1. oxygen vacancy (V_O) in amorphous indium gallium zinc oxide with In:Ga:Zn = 5:1:6: HISS (remark: a learned potential made the glass; not checked against measurements) standard deviation over sites of the lowest single-hop barrier (charge +2, the vacancy moves) 0.27 eV
2. oxygen vacancy in amorphous InGaZnO₄: HSE06 (relaxed in HSE06) (remark: a learned potential made the glass; not checked against measurements) standard deviation over sites of the lowest single-hop barrier (charge +2, the vacancy moves) 0.28 eV
3. an O vacancy holding one H in amorphous In-Zn oxide (In:Zn = 1:1): DFT (r2SCAN) (remark: a learned potential made the glass; not checked against measurements; only 9 of 21 sites gave a value; in r2SCAN it would probably ionise first at some sites) standard deviation over sites of the lowest single-hop barrier (charge +1, H moves among the metals) 0.45 eV
4. H_O in a-GaZnO (Ga:Zn = 1:2): HISS (remark: a learned potential made the glass; not checked against measurements) standard deviation over sites of the lowest single-hop barrier (charge +1, from H on metal to a hydroxyl) 0.27 eV, standard deviation over sites of the lowest single-hop barrier (charge +1, H moves among the metals) 0.80 eV
5. interstitial H in amorphous Ga2O3: HISS (remark: a learned potential made the glass; not checked against measurements; in r2SCAN it would probably ionise first at some sites) standard deviation over sites of the lowest single-hop barrier (charge -1, H moves among the metals) 0.50 eV
6. hydrogen interstitial defect in a-In-Zn-O, In/Zn = 1/3: HISS (remark: a learned potential made the glass; not checked against measurements; only 7 of 28 sites gave a value; in r2SCAN it would probably ionise first at some sites; a larger cell would probably lower r2SCAN's barrier at most sites) standard deviation over sites of the lowest single-hop barrier (charge -1, from H on metal to a hydroxyl) 0.42 eV
7. an O vacancy holding two H in amorphous In-Ga-Zn oxide (In:Ga:Zn = 3:2:1): HSE06 (relaxed in HSE06) (remark: a learned potential made the glass; not checked against measurements; in r2SCAN it would probably ionise first at some sites) standard deviation over sites of the lowest single-hop barrier (charge 0, H moves among the metals) 0.33 eV, standard deviation over sites of the lowest single-hop barrier (charge 0, from two H on metals to one H on metal and a hydroxyl) 0.49 eV
8. O vacancy holding two H in amorphous In-Zn oxide (In:Zn = 1:5): HSE06 (relaxed in HSE06) (remark: a learned potential made the glass; not checked against measurements; a larger cell would probably lower r2SCAN's barrier at most sites) standard deviation over sites of the lowest single-hop barrier (charge 0, from two H on metals to one H on metal and a hydroxyl) 0.36 eV
9. O vacancy holding two H in amorphous In-Ga oxide (In:Ga = 3:1): HSE06 (relaxed in HSE06) (remark: a learned potential made the glass; not checked against measurements; only 4 of 8 sites gave a value; a larger cell would probably lower r2SCAN's barrier at most sites) standard deviation over sites of the lowest single-hop barrier (charge 0, from two H on metals to H2) 0.11 eV
10. hydrogen interstitial defect in a-In-Ga-O, In/Ga = 2/1: HSE06 (relaxed in HSE06) (remark: a learned potential made the glass; not checked against measurements; only 12 of 32 sites gave a value; in r2SCAN it would probably ionise first at some sites; a larger cell would probably lower r2SCAN's barrier at most sites) standard deviation over sites of the lowest single-hop barrier (charge -1, from H on metal to a hydroxyl) 0.54 eV
11. amorphous indium gallium zinc oxide (In:Ga:Zn = 1:4:1 in atomic ratio) with interstitial hydrogen: HISS (remark: a learned potential made the glass; not checked against measurements) standard deviation over sites of the lowest single-hop barrier (charge +1, the proton moves to another O) 0.28 eV
12. amorphous indium gallium zinc oxide (In:Ga:Zn = 2:1:2 in atomic ratio) with interstitial hydrogen: HSE06 (relaxed in HSE06) (remark: a learned potential made the glass; not checked against measurements) standard deviation over sites of the lowest single-hop barrier (charge +1, the proton moves to another O) 0.27 eV
13. an O vacancy holding two H in amorphous Ga-Zn oxide (Ga:Zn = 2:1): DFT (r2SCAN) (remark: a learned potential made the glass; not checked against measurements) standard deviation over sites of the lowest single-hop barrier (charge 0, H moves among the metals) 0.24 eV, standard deviation over sites of the lowest single-hop barrier (charge 0, from two H on metals to H2) 0.27 eV, standard deviation over sites of the lowest single-hop barrier (charge 0, from two H on metals to one H on metal and a hydroxyl) 0.40 eV
14. oxygen vacancy in amorphous mixed Ga–Zn oxide, metal ratio Ga:Zn = 1:5: DD-PBE0 (remark: a learned potential made the glass; not checked against measurements; in r2SCAN it would probably ionise first at most sites; a larger cell would probably lower r2SCAN's barrier at most sites) standard deviation over sites of the lowest single-hop barrier (charge 0, the vacancy moves) 0.62 eV
15. two H at a single O vacancy site in amorphous In Ga Zn oxide with In, Ga and Zn in the atomic ratio 3:1:2: HSE06 (relaxed in HSE06) (remark: a learned potential made the glass; not checked against measurements; in r2SCAN it would probably ionise first at some sites; a larger cell would probably lower r2SCAN's barrier at most sites) standard deviation over sites of the lowest single-hop barrier (charge 0, from two H on metals to H2) 0.19 eV
16. H_O (one H on an O site) in amorphous In-Ga-Zn oxide with In:Ga:Zn = 1:3:2: HISS (remark: a learned potential made the glass; not checked against measurements) standard deviation over sites of the lowest single-hop barrier (charge +1, from H on metal to a hydroxyl) 0.26 eV, standard deviation over sites of the lowest single-hop barrier (charge +1, H moves among the metals) 0.87 eV
17. two H at a single O vacancy site in amorphous In Ga Zn oxide with In, Ga and Zn in the atomic ratio 2:1:3: HSE06 (relaxed in HSE06) (remark: a learned potential made the glass; not checked against measurements; a larger cell would probably lower r2SCAN's barrier at some sites) standard deviation over sites of the lowest single-hop barrier (charge 0, from two H on metals to one H on metal and a hydroxyl) 0.36 eV
18. oxygen vacancy in amorphous mixed In–Ga oxide, metal ratio In:Ga = 1:5: HSE06 (relaxed in HSE06) (remark: a learned potential made the glass; not checked against measurements; only 12 of 32 sites gave a value; in r2SCAN it would probably ionise first at most sites; a larger cell would probably lower r2SCAN's barrier at most sites) standard deviation over sites of the lowest single-hop barrier (charge 0, the vacancy moves) 0.69 eV
19. oxygen vacancy in amorphous mixed In–Zn oxide, metal ratio In:Zn = 1:2: hybrid DFT (HSE06) (remark: a learned potential made the glass; not checked against measurements) standard deviation over sites of the lowest single-hop barrier (charge +2, the vacancy moves) 0.26 eV
20. oxygen vacancy (V_O) in amorphous indium gallium zinc oxide with In:Ga:Zn = 3:1:1: DD-PBE0 (remark: a learned potential made the glass; not checked against measurements) standard deviation over sites of the lowest single-hop barrier (charge +2, the vacancy moves) 0.32 eV
21. O vacancy holding two H in amorphous Ga-Zn oxide (Ga:Zn = 5:1): hybrid DFT (HSE06) (remark: a learned potential made the glass; not checked against measurements) standard deviation over sites of the lowest single-hop barrier (charge 0, H moves among the metals) 0.28 eV, standard deviation over sites of the lowest single-hop barrier (charge 0, from two H on metals to one H on metal and a hydroxyl) 0.28 eV, standard deviation over sites of the lowest single-hop barrier (charge 0, from two H on metals to H2) 0.29 eV
22. oxygen vacancy (V_O) in amorphous indium gallium zinc oxide with In:Ga:Zn = 10:1:1: DD-PBE0 (remark: a learned potential made the glass; not checked against measurements; only 11 of 28 sites gave a value; in r2SCAN it would probably ionise first at most sites; a larger cell would probably lower r2SCAN's barrier at most sites) standard deviation over sites of the lowest single-hop barrier (charge 0, the vacancy moves) 0.70 eV
23. two H at a single O vacancy site in amorphous In Ga Zn oxide with In, Ga and Zn in the atomic ratio 1:1:4: hybrid DFT (HSE06) (remark: a learned potential made the glass; not checked against measurements) standard deviation over sites of the lowest single-hop barrier (charge 0, from two H on metals to one H on metal and a hydroxyl) 0.17 eV, standard deviation over sites of the lowest single-hop barrier (charge 0, H moves among the metals) 0.47 eV
24. H_O (one H on an O site) in amorphous In-Ga-Zn oxide with In:Ga:Zn = 4:1:1: DD-PBE0 (remark: a learned potential made the glass; not checked against measurements; in r2SCAN it would probably ionise first at some sites) standard deviation over sites of the lowest single-hop barrier (charge +1, from H on metal to a hydroxyl) 0.27 eV, standard deviation over sites of the lowest single-hop barrier (charge +1, H moves among the metals) 0.72 eV